DFT results

r2SCAN predicts that an O atom (bonded to 2 In and 1 Ga; 2.95 Å from the defect) at interstitial H (charge -1; as H on metal; nearest metals In at 1.9 Å, In at 2.0 Å, Zn at 2.2 Å, Ga at 3.2 Å and Zn at 3.3 Å) in reduced-density amorphous InGaZnO$_{4}$ (ρ = 5.53 g cm⁻³) (remark: not checked against measurements; a learned potential made the glass; usually not the lowest form at this charge; without the cell's charged background, about 0.2 eV higher per unit of positive charge; with the core hole its sign may differ) has an initial-state O 1s binding-energy shift (relative to its element's mean in the defect-free film) of 0.63 eV and an initial-state O 1s binding-energy shift (relative to the same atom without the defect) of -0.18 eV.